{"formula": "α-cristobalite SiO2(101) slab bearing 4.9 single silanols (≡Si-OH) per square nanometer of surface", "case": "gain peak (mostly the antisymmetric C-H stretch of CH3 bonded to O) in the infrared difference spectrum (after less before, reacting groups only, field normal to the surface, 20 cm-1 line width) of the step O-H* + SiPh(OMe)3 → O-SiPh(OMe)2* + MeOH, 1.6 nm² surface cell", "xc": "r²SCAN+rVV10", "remark": "not checked against measurements; the product may have lower forms", "per-cell gain in infrared absorption intensity, given as that of one equally tall line [km/mol]": 15}
{"formula": "hydroxylated α-Al2O3(0001), with 15.3 bridging OH per nm²", "case": "gain peak (mostly the O-H stretch of hydrogen-bonded OH bonded to two Al) in the infrared difference spectrum (after less before, reacting groups only, field normal to the surface, 20 cm-1 line width) of the step O-H* + SiCl4 → O-SiCl3* + HCl, 1.4 nm² cell", "xc": "r²SCAN+rVV10", "remark": "not checked against measurements; the product may have lower forms", "per-cell gain in infrared absorption intensity, given as that of one equally tall line [km/mol]": 130}
{"formula": "H-terminated Si(100)-(2×1) (one H per dimer atom)", "case": "gain peak (mostly the umbrella of CH3 bonded to Si) in the infrared difference spectrum (after less before, reacting groups only, field normal to the surface, 20 cm-1 line width) of the step Si-H* + SiMe3(NMe2) → Si-SiMe3* + HNMe2, 1.2 nm² surface cell", "xc": "r²SCAN+rVV10", "remark": "not checked against measurements; this method's intensities are noisy on Si and Ge, and weak ones by twofold or more; the product may have lower forms", "per-cell gain in infrared absorption intensity, given as that of one equally tall line [km/mol]": 5.8}
{"formula": "Ge(100)-(2×1), with one H on each dimer atom", "case": "gain peak (mostly the Ge-H stretch of GeH bonded to three Ge) in the infrared difference spectrum (after less before, reacting groups only, field normal to the surface, 20 cm-1 line width) of the step Ge-H* + HfCl4 → Ge-HfCl3* + HCl, 1.3 nm² cell", "xc": "r²SCAN+rVV10", "remark": "not checked against measurements; this method's intensities are noisy on Si and Ge, and weak ones by twofold or more; the product may have lower forms", "per-cell gain in infrared absorption intensity, given as that of one equally tall line [km/mol]": 14}
{"formula": "β-Si3N4(0001) with 6.0 NH2 and 6.0 NH per nm²", "case": "gain peak (mostly the bend of NH bonded to two Si) in the infrared difference spectrum (after less before, reacting groups only, field normal to the surface, 20 cm-1 line width) of the step N-H* + SiMe3Cl → N-SiMe2Cl* + CH4, 1.5 nm² cell", "xc": "r²SCAN+rVV10", "remark": "not checked against measurements; the product may have lower forms", "per-cell gain in infrared absorption intensity, given as that of one equally tall line [km/mol]": 89}
{"formula": "hydroxylated m-HfO2(-111) (2.3 terminal OH and 2.3 μ-OH per nm²)", "case": "gain peak (mostly the O-H stretch of hydrogen-bonded OH bonded to two Hf; the higher in wavenumber of 2 such) in the infrared difference spectrum (after less before, reacting groups only, field normal to the surface, 20 cm-1 line width) of the step O-H* + MoO2Cl2 → O-MoO2Cl* + HCl, 1.3 nm² surface cell", "xc": "r²SCAN+rVV10", "remark": "not checked against measurements; the product may have lower forms", "per-cell gain in infrared absorption intensity, given as that of one equally tall line [km/mol]": 24}
{"formula": "clean Ru(0001) surface", "case": "gain peak (mostly the rock of CH3 bonded to N; the lower in wavenumber of 2 such) in the infrared difference spectrum (after less before, reacting groups only, field normal to the surface, 20 cm-1 line width) of the step Hf(NMe2)4 → Hf(NMe2)3* + NMe2*, 1.0 nm² surface cell", "xc": "r²SCAN+rVV10", "remark": "not checked against measurements; the product may have lower forms", "per-cell gain in infrared absorption intensity, given as that of one equally tall line [km/mol]": 2.6}